DFT results

Compound, Space group, System, Functional, Remark, Result, experiment
Y4Ge7, P21, -, DFT-r2SCAN, -, unit-cell parameter a 5.858 Å; cell length b 11.76 Å; c lattice constant 7.410 Å, -
Hf2SiAsTe2, -, "neutral Hf-on-Te antisite defect (Hf_Te) in a sheet, supercell size: 54 atoms, reference: pure elements", DFT-r2SCAN, -, E_form 5.0 eV, -
W3Ag (010) surface, Immm, film thickness 4.4 Å, optB88-vdW, doubtful: it includes the strain energy of another functional's geometry, specific surface energy 2.2 J/m^2, -
MoAlN2 (11-20) surface, P3m1, film thickness 7.5 Å, DFT-PBEsol, -, workfunction 3.7 eV, -
MgTl2SiTe4 (100) surface, I-42m, film thickness 16.7 Å, DFT (LDA), doubtful: it includes the strain energy of another functional's geometry, specific surface energy 0.3 J/m^2, -
Zn4AsP7, P1, -, DFT-r2SCAN, -, density ρ 3.824 g cm⁻³; mean nearest-neighbor separation 2.244 Å; unit-cell parameter a 5.045 Å; cell length b 5.143 Å; c lattice constant 9.259 Å; average distance from P to its 4 nearest neighbors 2.294 Å, -
β-ZnC2O4, -, -, DD-r²SCANH, -, calculated largest gap near EF 7.106 eV; calculated ε(lowest unoccupied) − ε(highest occupied) 7.106 eV, -
K2Al2SeSTe2, C2, -, AM05, doubtful: it includes the strain energy of another functional's geometry, formation energy from the elements -0.9 eV/atom, -
CoSn2, I4/mcm, "substitutional Zr impurity at the Co site (Zr_Co), 1 of 8 replaced", TASK, -, density of states N(E) averaged over approximately EF ± 0.4 eV 0.543 states/eV per atom, -
chalcopyrite InGaSb2 (110) surface, -, film thickness 6.7 Å, DFT-PBEsol, doubtful: the gap is so narrow that the bands may be crossed or inverted, calculated Eg (direct) 0.489 eV, "bulk Ga0.5In0.5Sb (alloy, F-43m): band gap = 0.43 eV"
TaSn3S2Se6, P2/m, -, DFT (LDA), doubtful: it includes the strain energy of another functional's geometry, formation energy from the elements -0.5 eV/atom, -
RuPt, P4/nmm, "(110) surface, 5.7 Å film", DFT-PBEsol, doubtful, density of states N(E) averaged over approximately EF ± 0.2 eV 1.075 states/eV per atom, -
CrAu12In3, P4/mmm, -, r²SCAN+rVV10, -, density of states N(E) averaged over approximately EF ± 0.4 eV 0.343 states/eV per atom; spin polarization near the Fermi level -1.15 %; maximum atom-resolved spin moment 4.018 μB, -
SrNb2O6, P-31m, -, DFT-PBEsol, -, K0 101 GPa, -
Nb3WMo8, Immm, -, DFT-PBEsol, -, wavenumber of the lowest-lying optical phonon at the Brillouin zone centre (negative if imaginary) 144.3 cm-1, -
Rb2Sb2Al2O7, P-3m1, "(10-10) surface, 14.8 Å film", DFT-PBEsol, -, electron affinity 4.0 eV, -
Mg2Pb2SnS5, R-3m, -, DFT-HSE06, -, calculated Eg (direct) 0.919 eV, -
palladinite (PdO), -, "neutral Pd vacancy defect (Vac_Pd), 32 atoms/cell", DFT-HSE06, -, calculated largest gap near EF 0.822 eV; calculated ε(lowest unoccupied) − ε(highest occupied) 0.000 eV, undoped PdO (P42/mmc): band gap = 1.0 eV
HgZn4Se2Te3 (11-20) surface, R3m, film thickness 8.5 Å, DFT-HSE06, -, specific surface energy 0.2 J/m^2, -
La3Zn2, I4/mmm, "Hf substituting for La (13-fold site), 1 in 15", DFT-r2SCAN, -, substitutional energy 0.8 eV, -
Sc2Te5S, Cm, -, r²SCAN+D3(BJ), -, average distance from Te to its 5 nearest neighbors 3.020 Å; average distance from S to its 5 nearest neighbors 2.950 Å, -
NbW2, Cmmm, -, DFT-HSE06, -, calculated band-gap energy 0.0 eV, -
ScAlN2, P3m1, "(11-20) surface, 6.6 Å film", optB88-vdW, doubtful: it includes the strain energy of another functional's geometry, specific surface energy 1.8 J/m^2, -
YbPd2Si (010) surface, Pnma, film thickness 10.3 Å, optPBE-vdW, -, workfunction 4.0 eV, -